| Compound | Space group | Case | Theory | Remark | Result |
|---|---|---|---|---|---|
| Cu | Fm-3m | cobalt diffusion by exchange with a vacancy, substitutional on the Cu site, paired with V_Cu | r2SCAN | - | QTAIM (Bader) net atomic charge of Co at the saddle point 0.22 e; Co magnetic moment at the saddle point 1.87 μ_B; transition-state relaxation volume -1.4 Å^3; nearest cobalt-copper distance at the transition state 2.49 Å |
| (2×1)-reconstructed Si(100) surface with each dimer atom capped by one H | - | Co atom (in C3CoNO4; bonded to 3 C and N) of reacted Co(CO)3(NO) (inserted into a surface Si-Si bond), surface coverage 0.85 nm⁻² | r2SCAN on r2SCAN+rVV10 geometries | other products may be lower; less sure, as electrons probably drifted into a level that the hole pulls down | Q_Bader of Co (final state, incl. core-hole charge) 0.53 e; core-hole-induced increase in the adsorbate's Bader electron count (overestimates CT) 0.44 |
| NiSi | Pnma | cobalt diffusion by exchange with a vacancy, substitutional on the Si site, paired with a Si vacancy, b < a < c setting | r2SCAN | - | Bader charge on Co in the most stable configuration 0.27 e; Co magnetic moment in the lowest-energy configuration 1.87 μ_B; relaxation volume Ω_rel of the lowest-energy state -5.9 Å^3; nearest cobalt-nickel separation in the lowest-energy state 2.38 Å; nearest cobalt-silicon separation in the lowest-energy state 2.50 Å |
| adsorbate-free Co(0001) | - | surface Co atom (bonded to 2 H and 9 Co; 0.1 Å above the adsorbate-free surface's top heavy atom) beside reacted CoCp2 (split into C10H8Co (on Co) and 2 × H (on Co)), surface coverage 1.19 nm⁻² | r2SCAN on r2SCAN+rVV10 geometries | other products may be lower | ground-state q_Bader(Co) 0.12 e; Q_Bader of Co (final state, incl. core-hole charge) 0.00 e; Co atomic spin moment (ground state) 1.71 μ_B; local spin moment m_s(Co) with the core hole present 0.37 μ_B |